DFT results

K2ZnGe2O6 (C2221), Al substituting for Zn, 1 in 4 / DFT-PBEsol / computed widest band gap in the vicinity of the Fermi level: 2.850 eV / computed E_LUMO − E_HOMO: 0.000 eV
BaAuGa2, (11-20)-oriented film, film thickness ~9 Å, plane indexed on the ordered lattice, Cd replacing the outermost Ga atoms / DFT-PBEsol / WF: 3.5 eV
PbO (P2_12_12_1), (001) surface plane, 13.0 Å thick / HISS (remark: doubtful: it includes the strain energy of another functional's geometry) / surface formation energy: 0.2 J/m^2
fluorite-type PtIn2 / r²SCAN-L / N(E) within ~0.4 eV of E_F: 0.415 states/eV per atom
HgZnSSe (P222_1), (110) surface plane, 16.3 Å thick / GLLB-SC / computed direct band gap: 1.728 eV
Ag6Al (R-3), (11-20) surface, 11.3 Å film / DFT-r2SCAN / average nearest-neighbor distance: 2.775 Å / geometric slab thickness excluding atomic radii: 10.46 Å / closest atom–atom distance: 2.732 Å
Au5Cu3Sn8 (P-3m1), Bi replacing Sn (site 4 of 4), 1 in every 24 substituted / DFT-HSE06 (remark: doubtful: it includes the strain energy of another functional's geometry) / ΔE_sub: 0.3 eV
Zr3TiSb2As2 (P3m1), Ta substituting for Zr (site 2 of 3), 1 in 12 / DFT-HSE06 / ΔE_sub: 2.0 eV
La2Sb (P4/nmm) / DFT-PBEsol / N(E) within ~0.2 eV of E_F: 1.259 states/eV per atom
TiNbGaC (P6_3mc) / v2-sregTM / N(E) within ~0.4 eV of E_F: 0.335 states/eV per atom
CdHg4Se4Te (I-4m2) / DFT-PBEsol (remark: without LO-TO splitting) / maximum zone-center phonon frequency (no LO-TO splitting): 177 1/cm
Fe10GaAl5 (C2) / DFT-HSE06 / N(E) within ~0.4 eV of E_F: 0.326 states/eV per atom / spin polarisation of the electronic states near the Fermi level: -45.90 % / maximum site-projected spin moment: 2.902 μ_B
Sr2Ca (I4/mmm), (110) surface, 14.5 Å film / r²SCAN+D4 / surface formation energy: 0.4 J/m^2
CaAu2Zn5 (Immm), (100) surface, 9.5 Å film / r²SCAN+SOC (remark: doubtful: it includes the strain energy of another functional's geometry) / surface formation energy: 1.0 J/m^2
Cu3Au-type PtNi3, (111) surface plane, 8.3 Å thick / DFT-HSE06 (remark: doubtful) / WF: 4.5 eV
MnBiS2Cl (Pnma), neutral Cl vacancy, 40-atom cell / r²SCAN+rVV10 (remark: not the ground state; doubtful: the moment doesn't fit the electron count, so bands are partly filled on this k-mesh) / net spin magnetization integrated over the cell: 39.45 μ_B / maximum site-projected spin moment: 4.527 μ_B
TiTa2Ru6Al3 (P-3m1) / DFT (LDA) (remark: doubtful: it includes the strain energy of another functional's geometry) / E_f: -0.7 eV per atom
Ga6PAs4Sb (Pm), neutral antisite Sb on the As sublattice (site 4 of 4), 24-atom supercell, referenced to the pure elements / DFT-HSE06 (remark: doubtful: it includes the strain energy of another functional's geometry) / energy of formation: 0.8 eV
Mg4AlSn (P4/mmm), Hg replacing Al, 1 in every 4 substituted / vdW-DF-C09 / N(E) within ~0.4 eV of E_F: 0.329 states/eV per atom
TaW8 (I4/mmm) / SevenNet-0 (machine-learned potential) / bulk modulus B: 286 GPa
MgBe2Se3 (Cc) / DFT-PBEsol / ⟨ε_∞⟩: 5.753 / directionally averaged long-wavelength refractive index: 2.399
Pb4Sn2Mg2Te3S5 (P1) / DFT-PBEsol / E_f: -0.6 eV per atom
VNiGa (I4mm), (110) surface plane, 15.1 Å thick / DFT-HSE06 (remark: doubtful: it includes the strain energy of another functional's geometry) / surface formation energy: 1.9 J/m^2
La3Pd2Sn4 (C2/m), Lu substituting for La (8-fold site), 1 in 12 / vdW-DF2 / N(E) within ~0.4 eV of E_F: 0.588 states/eV per atom